Computed values

* single O₂ molecule in an interstitial position in amorphous InGaZnO₄ cooled from the melt at 3 K/ps, in the configuration beside a void that for defect charge 0 is triplet-state O₂, one oxygen atom having a 2.43 Å bond to zinc and the other no bond to a metal: HISS (remark: a learned potential made the glass; not checked against measurements, and a related check on crystals missed; one site in one model) (−1/−2) thermodynamic transition level below the conduction band edge 0.91 eV
* substitutional Cl at the O site in a-InGaZnO with In:Ga:Zn = 1:3:2, on a host O site, original nearest neighbours Ga (1.82 Å), Ga (1.88 Å) and Zn (1.94 Å): HISS (remark: a learned potential made the glass; not checked against measurements; one site in one model; the ion has left its site, so it's more like an interstitial near a neutral vacancy) (+1/−1) thermodynamic transition level below the conduction band edge -0.07 eV
* F on O's site in amorphous In-Ga-Zn oxide (In:Ga:Zn = 5:1:6), at an O site originally bonded to Zn at 1.97 Å, In at 2.05 Å, In at 2.12 Å, Zn at 2.33 Å: DD-PBE0 (remark: a learned potential made the glass; not checked against measurements; one site in one model; includes a lasting rearrangement of the glass) (+1/−1) thermodynamic transition level below the conduction band edge -0.99 eV
* substitutional Cl at the O site in a-InGaZnO with In:Ga:Zn = 1:3:6, oxygen site, original nearest neighbors: Ga 1.82 Å, Zn 1.87 Å, Zn 1.94 Å: r²SCAN (remark: a learned potential made the glass; not checked against measurements; one site in one model; the ion has left its site, so it's more like an interstitial near a neutral vacancy) (+1/−1) thermodynamic transition level below the conduction band edge -0.27 eV
* substitutional N at the O site in a-InGaZnO with In:Ga:Zn = 2:1:1, on a host O site, original nearest neighbours Ga (1.83 Å), Ga (1.88 Å) and In (2.12 Å): DD-PBE0 (remark: a learned potential made the glass; not checked against measurements, and a related check on crystals missed; one site in one model) (+1/−1) thermodynamic transition level below the conduction band edge 1.03 eV, (+1/−1) thermodynamic transition level above the valence band edge 2.13 eV
* substitutional nitrogen impurity (N_O) in an amorphous oxide of Ga and Zn in the atomic ratio 5:1, at an O site with original Ga–O bond lengths of 1.85, 1.85 and 1.89 Å: r²SCAN (remark: a learned potential made the glass; not checked against measurements, and a related check on crystals missed; a single hole may be bound too weakly; one site in one model) (+1/0) thermodynamic transition level below the conduction band edge 0.62 eV, (0/−1) thermodynamic transition level below the conduction band edge 1.44 eV, (+1/0) thermodynamic transition level above the valence band edge 1.64 eV, (0/−1) thermodynamic transition level above the valence band edge 0.82 eV
* Cr on B's site in free-standing monolayer h-BN: r²SCAN+rVV10 with spin–orbit coupling (remark: the conduction band edge is a weakly bound state; such values missed their lab check) (+1/0) thermodynamic transition level below the conduction band edge 5.48 eV, (0/−1) thermodynamic transition level below the conduction band edge 0.66 eV
* substitutional N at the O site in a-InGaZnO with In:Ga:Zn = 2:2:1, oxygen site, original nearest neighbors: Ga 1.79 Å, In 2.10 Å, In 2.12 Å: DD-PBE0 (remark: a learned potential made the glass; not checked against measurements, and a related check on crystals missed; a single hole may be bound too weakly; one site in one model) (+1/0) thermodynamic transition level below the conduction band edge 2.21 eV, (0/−1) thermodynamic transition level below the conduction band edge 0.89 eV, (+1/0) thermodynamic transition level above the valence band edge 1.49 eV, (0/−1) thermodynamic transition level above the valence band edge 2.81 eV
* Cl on O's site in amorphous In-Zn oxide (In:Zn = 5:1), at an O site originally bonded to Zn at 1.93 Å, In at 2.10 Å, In at 2.14 Å: HSE06 (remark: a learned potential made the glass; not checked against measurements; one site in one model; includes a lasting rearrangement of the glass) (+1/−1) thermodynamic transition level below the conduction band edge -1.46 eV
* N on O's site in amorphous In-Ga-Zn oxide (In:Ga:Zn = 3:1:1), at an O site originally bonded to Zn at 1.91 Å, In at 2.02 Å, In at 2.03 Å: HSE06 (remark: a learned potential made the glass; not checked against measurements, and a related check on crystals missed; the RPA puts such levels lower in energy; one site in one model) (+1/−1) thermodynamic transition level below the conduction band edge 0.47 eV
* interstitial oxygen in amorphous indium zinc oxide (In:Zn = 1:1), at a site where it rests at charge 0 as a peroxide ion, with O bonded to Zn at 1.99 Å, Zn at 2.16 Å, In at 2.21 Å, and O bonded to Zn at 2.12 Å, Zn at 2.19 Å, In at 2.30 Å: r²SCAN (remark: a learned potential made the glass; not checked against measurements, and a related check on crystals missed; the RPA puts such levels lower in energy; one site in one model) (0/−2) thermodynamic transition level below the conduction band edge 0.37 eV
* peroxide state of self-trapped holes (charge +2) in amorphous In-Ga oxide with cation ratio In:Ga = 1:2, on atoms within a few Å of an O site at the top of the valence band, originally bonded to Ga at 1.81 Å, Ga at 1.86 Å: HSE06 (remark: a learned potential made the glass; not checked against measurements, and a related check on crystals missed; one site in one model) (+2/0) thermodynamic transition level below the conduction band edge 1.85 eV, (+2/0) thermodynamic transition level above the valence band edge 0.96 eV
* F on O's site in amorphous In-Ga-Zn oxide (In:Ga:Zn = 2:1:2), at an O site originally bonded to Zn at 1.98 Å, In at 2.08 Å, In at 2.09 Å: HSE06 (remark: a learned potential made the glass; not checked against measurements; one site in one model) (+1/−1) thermodynamic transition level below the conduction band edge -0.80 eV
* N on O's site in amorphous In-Ga-Zn oxide (In:Ga:Zn = 1:1:2), at an O site originally bonded to In at 2.04 Å, Zn at 2.07 Å, Zn at 2.10 Å, In at 2.17 Å: r²SCAN (remark: a learned potential made the glass; not checked against measurements, and a related check on crystals missed; a single hole may be bound too weakly; one site in one model) (+1/0) thermodynamic transition level below the conduction band edge 0.48 eV, (0/−1) thermodynamic transition level below the conduction band edge 0.61 eV, (+1/0) thermodynamic transition level above the valence band edge 0.87 eV, (0/−1) thermodynamic transition level above the valence band edge 0.75 eV
* F on O's site in amorphous In-Zn oxide (In:Zn = 1:5), mean over sites: HISS (remark: a learned potential made the glass; not checked against measurements; some of its traps are shallow in r2SCAN, and may ionise in a larger cell) (+1/−1) thermodynamic transition level below the conduction band edge -0.68 eV
* substitutional nitrogen impurity (N_O) in an amorphous oxide of In and Ga in the atomic ratio 1:5, at an O site with original Ga–O bond lengths of 1.85, 1.90 and 1.91 Å: DD-PBE0 (remark: a learned potential made the glass; not checked against measurements, and a related check on crystals missed; one site in one model) (+1/−1) thermodynamic transition level below the conduction band edge 2.15 eV, (+1/−1) thermodynamic transition level above the valence band edge 2.31 eV